{"compound": "Zr5NbCN5", "space_group": "P4/mmm, no. 123", "system": "Ta_Nb, substitution level 1/4", "method": "PBEsol", "mean density of states in a window of roughly ±0.4 eV centred on EF [states/eV per atom]": 0.292}
{"compound": "HfS2", "space_group": "R-3m, no. 166", "method": "r²SCAN+rVV10", "effective mass of electrons [mₑ]": 0.54}